{"compound": "zinc-blende tin carbide", "method": "DFT (PBE)", "remark": "doubtful", "average electronic part of the relative permittivity": 11.19, "isotropically averaged refractive index n(λ → ∞)": 3.345}